formula & symmetry & system & functional & remark & result \\
\hline
AuCuRh2Sc4 & R-3m, No. 166 & Pd_Cu, 1 out of 4 & PBEsol & - & substitutional energy -1.20 eV \\
tantalum diarsenide & - & (101)-oriented slab, thickness of about 10 Å, with substitution of the outermost As by Ge & PBEsol & - & avg. NN distance r_NN 2.653 Å; out-of-plane distance between the outermost atoms 8.490 Å; minimum distance d_min from a substitution site to any atom in the rest of the slab 2.676 Å \\
Al5PtTi & P4/mmm, No. 123 & V_Al^{0} (11-fold site), supercell size: 28 atoms & r2SCAN & - & average nearest-neighbor outward relaxation at the defect site -0.034 Å; greatest distance moved by any host atom 0.156 Å \\
B20 AlPt & P2_13, No. 198 & - & r2SCAN & doubtful & N(E) within ~0.4 eV of E_F 0.186 states/eV per atom \\
C4Hf5N & C2/m, No. 12 & - & PBEsol & - & N(E) within ~0.4 eV of E_F 0.166 states/eV per atom \\
La2N4W & Fddd, No. 70 & (0 1 0) surface, d_slab = 10.6 Å & HSE06 & - & E_vac − E_VBM 4.72 eV \\
Ag2SeTe2 & C2/m, No. 12 & (1 0 0) surface, d_slab = 13.8 Å & PBEsol & - & N(E) within ~0.2 eV of E_F 0.444 states/eV per atom \\
CHf4N3 & C2/m, No. 12 & N_C^{0}, supercell size: 48 atoms & r2SCAN & - & average nearest-neighbor outward relaxation at the defect site 0.020 Å; greatest distance moved by any host atom 0.027 Å \\